{"compound": "melilite-type Ba2FeGe2O7", "system": "neutral vacancy on the O sublattice (next to 1 Ge), simulation box of 48 atoms", "method": "HISS", "remark": "doubtful", "calculated maximum gap around the Fermi energy [eV]": 3.413}
{"compound": "Cd5ZnS3Se3", "space_group": "R3", "system": "neutral vacancy on the Cd sublattice (site 1 of 3), simulation box of 24 atoms", "method": "DD-PBE0", "remark": "doubtful: the moment doesn't fit the electron count, so bands are partly filled on this k-mesh", "calculated maximum gap around the Fermi energy [eV]": 1.153, "calculated energy gap between occupied and unoccupied states [eV]": 0.000, "total spin moment m_s of the cell [μ_B]": 1, "maximum site-projected spin moment [μ_B]": 0.175}
{"compound": "Hg2Zn5Te7", "space_group": "I-4m2", "system": "neutral Te-on-Zn antisite defect (site 2 of 3), simulation box of 28 atoms", "method": "r²SCAN", "calculated maximum gap around the Fermi energy [eV]": 0.523, "calculated energy gap between occupied and unoccupied states [eV]": 0.523}
{"compound": "Cd5B3O9Cl", "space_group": "Cm", "system": "neutral Cd interstitial, 36-atom cell", "method": "DD-r2SCANH", "calculated maximum gap around the Fermi energy [eV]": 3.228, "calculated energy gap between occupied and unoccupied states [eV]": 3.228}
{"compound": "TiRuO3", "space_group": "R-3", "system": "neutral O vacancy, 40-atom cell", "method": "GW (G0W0 from r2SCAN)", "calculated maximum gap around the Fermi energy [eV]": 1.024, "calculated energy gap between occupied and unoccupied states [eV]": 1.024}
{"compound": "VSe", "space_group": "Cmcm", "method": "HSE", "calculated maximum gap around the Fermi energy [eV]": 2.423, "calculated energy gap between occupied and unoccupied states [eV]": 2.423, "maximum site-projected spin moment [μ_B]": 2.598}
{"compound": "Ge7SSe2Te4", "space_group": "Cm", "method": "HSE", "calculated maximum gap around the Fermi energy [eV]": 0.616, "calculated energy gap between occupied and unoccupied states [eV]": 0.616}
{"compound": "SiC2N4", "space_group": "Pn-3m", "system": "Cd dopant on a Si site, 1 out of 4", "method": "HSE", "calculated maximum gap around the Fermi energy [eV]": 4.497, "calculated energy gap between occupied and unoccupied states [eV]": 0.777, "total spin moment m_s of the cell [μ_B]": 2, "maximum site-projected spin moment [μ_B]": 0.252}
{"compound": "ordered PtS0.5Se1.5", "system": "2D sheet", "method": "HSE", "calculated maximum gap around the Fermi energy [eV]": 2.024, "calculated energy gap between occupied and unoccupied states [eV]": 2.024}
{"compound": "monazite-type CaSO4", "space_group": "P21/c", "system": "vanadium dopant on a S site, 1 out of 4", "method": "HSE12", "remark": "doubtful", "calculated maximum gap around the Fermi energy [eV]": 3.052}
{"compound": "ordered Hf0.5Zr0.5SSe", "space_group": "P2/m", "method": "HSE06+D3(BJ)", "calculated maximum gap around the Fermi energy [eV]": 1.164, "calculated energy gap between occupied and unoccupied states [eV]": 1.164}
{"compound": "AgCd2InS4", "space_group": "I-42m", "system": "Al dopant on an In site, 1 out of 5", "method": "HSE03", "calculated maximum gap around the Fermi energy [eV]": 1.696, "calculated energy gap between occupied and unoccupied states [eV]": 1.696}
{"compound": "Rb5AgO2Te", "space_group": "P4/mmm", "system": "Pb dopant on an Ag site, 1 out of 4", "method": "HSE", "remark": "doubtful", "calculated maximum gap around the Fermi energy [eV]": 1.243}
{"compound": "LuTaO4", "space_group": "P2/c", "method": "CAM-B3LYP", "remark": "doubtful: the result may owe much to the strain of another method's geometry", "calculated maximum gap around the Fermi energy [eV]": 9.206, "calculated energy gap between occupied and unoccupied states [eV]": 9.206}
{"compound": "ordered In0.25Ga0.5Al0.25As", "space_group": "Amm2", "system": "neutral Ga-on-As antisite defect (next to 2 Ga and 2 In), simulation box of 64 atoms", "method": "HSE", "calculated maximum gap around the Fermi energy [eV]": 0.586, "calculated energy gap between occupied and unoccupied states [eV]": 0.586}
{"compound": "Ga3BN3P", "space_group": "P3m1", "system": "neutral N-on-P antisite defect, simulation box of 32 atoms", "method": "HISS", "calculated maximum gap around the Fermi energy [eV]": 2.188, "calculated energy gap between occupied and unoccupied states [eV]": 2.188}